According to HSE06, near-interface O vacancy in SiO2/GaN(1-100) (d_int = 0.7 Å (in a-SiO2, from interface #1)) (remark: one site in one model; shallow levels aren't counted) has a lowest-energy charge state with the Fermi level at the GaN valence band edge of 2 e and a thermodynamically stable charge state at EF = E_CBM in GaN of 0.00 e.
According to r²SCAN, an H on metal at an O vacancy holding two H (charge 0) in amorphous Ga-Zn oxide (Ga:Zn = 5:1) (remark: such values missed their lab check, which had only other elements; a learned potential made the glass; some sites include a lasting rearrangement of the glass) has an unsigned quadrupolar coupling C_Q of the ²H nucleus, average of 16 sites of 0.075 MHz, a minimum magnitude of the ²H quadrupolar coupling constant C_Q over 16 sites of 0.036 MHz, an upper end of the range of ²H C_Q magnitudes at 16 sites of 0.102 MHz, a spread (1 s.d.) in the absolute value of the nuclear quadrupole coupling constant C_Q of ²H among 16 sites of 0.018 MHz, a mean magnitude of the nuclear quadrupole coupling constant C_Q of ²H over the 3 sites bonded to 1 Ga of 0.075 MHz and a mean magnitude of the nuclear quadrupole coupling constant C_Q of ²H over the 9 sites bonded to 2 Ga of 0.074 MHz.
At the ωB97X-D3(BJ) level, the gas-phase ligand-exchange reaction RhHF5 + AlH3 → RhH2F4 + AlH2F (remark: a species has a lower, rearranged form) shows a length of the reacting Rh–F bond in the first reactant of 1.90 angstrom, a Mayer bond order in reactant 1 of the Rh–F bond involved in the reaction of 0.77 and a Hirshfeld partial charge on the Rh atom of the first reactant of 0.92 e.
At the DD-PBE0 on HSE06 geometries level, a nearest-neighbor V(O)–Al(La) pair in hexagonal La2O3 (charge -1, spin 1/2, on the O site with 4 La at a mean 2.39 Å, about Cs symmetry, nucleus: La with 7 O at 2.37 to 2.81 Å, 3.91 Å from the atom with the most spin) shows a site spin magnetisation (Voronoi-cell integration) of 0.038 electrons.
According to harmonic transition-state theory on optB88-vdW//rev-vdW-DF2, *CH3C(CH2)N decomposition to *CH3CN + *CH2 over the Si-terminated (111) facet of CoSi2 already covered by 5.4 N adatoms per nm² (1.12 nm² surface supercell) (remark: the same calculation in rev-vdW-DF2 missed its lab check on clean surfaces' barriers; the surface itself rearranges; the layer rearranges into a lower form than its reference; the layer has a lower arrangement that the search missed; the barrier may be too high, as the path starts above the reactants' lowest state; may include a further rebuilding of the surface; the layer is metastable) has a log10(k_rev/s⁻¹) at 300 °C, per site at unit coverages of 2.1.
According to PBEsol, a single bismuth adatom at the B-type step edge, with its triangular microfacet, on copper (111) has an adsorption energy difference between the foot of the step and the terrace (step minus terrace, negative if the step is favored) of -0.687 eV.
According to rev-vdW-DF2, the surface reaction MoCl4* + SiH3* → MoCl3* + SiH3Cl* on an Mo/Si-terminated (110) slab of tetragonal MoSi2 (remark: this method missed its lab check) has an activation barrier with respect to the separately adsorbed reactants of 0.82 eV.
According to r2SCAN ΔSCF on r2SCAN+rVV10 geometries, a surface O atom (bonded to H and Zn, and to Si of the adsorbate; donating an H bond to O; 0.6 Å above the adsorbate-free surface's top heavy atom) beside intact adsorbed SiHCl3 on hydroxylated wurtzite ZnO(0001), with 5.6 bridging OH per nm² (coverage 0.92 per nm²) (remark: its lab check passed, but had no case like this; the slab has an unscreened polarization field; at best metastable, as a reacted form is lower; a bond of the surface opens) has a relaxation contribution to the O 1s chemical shift with respect to the substrate peak of 1.18 eV.
At the LAK on r2SCAN geometries level, an O atom (bonded to 3 In and 1 Zn; 3.36 Å from the defect) at an O vacancy holding one H (charge -1; as H on metal; the missing O was bonded to 3 In; nearest metals In at 1.9 Å, In at 2.0 Å, In at 3.4 Å, In at 3.5 Å and Zn at 3.5 Å) in non-crystalline In-Zn oxide of metal composition In:Zn = 5:1 (remark: such values missed their lab check; a learned potential made the glass; it may ionize in a larger cell; metals trap two of the electrons, and in HSE06 such forms are almost never as stable as charge +1) shows a ¹⁷O NMR quadrupolar coupling parameter C_Q of 2.22 MHz.
At the r2SCAN-D4/SMD//B3LYP-D4 level, HO2⁻-mediated oxidation of the Si-Si bond of SiH3-SiH3 (cluster model for Si) in water (etchant 1 mol dm⁻³, 1 additional explicit solvent water, stepwise oxidation) (remark: this method missed its lab check; with so few waters the barrier may be far off) shows a ΔG‡(25 °C, largest rise from reactants or any earlier minimum) of 24.8 kJ/mol and a log₁₀(k_TST/s⁻¹) per bond (25 °C, [etchant] = 1 M) of 8.4.
At the HSE06 level, t-phase Hf0.5Zr0.5O2 (space group P42/nmc) with 9.38 cation% La and 9.38 cation% V (zero external stress, random alloy modelled by one Hf13Zr13La3V3O64 SQS) (remark: not checked against measurements; the tetragonal cell is distorted, and is tetragonal only on average) shows an orientationally averaged ε∞ of 4.61.
At the r2SCAN on HSE06 geometries level, Pd on Ga's site in beta-Ga2O3 (C2/m) (charge 0, spin 1/2, on the Ga site with 6 O at a mean 2.00 Å, about C1 symmetry, nucleus: O with 3 Ga at 1.88 to 2.10 Å and 1 Pd at 2.06 Å, 2.06 Å from the atom with the most spin) (remark: in a test radical the isotropic part was over 25% off the all-electron value) shows an isotropic ¹⁷O hyperfine constant A_iso of -22.1 MHz and a ¹⁷O anisotropic HFCC A_aniso (A∥ = A_iso + 2A_aniso) of -4.59 MHz.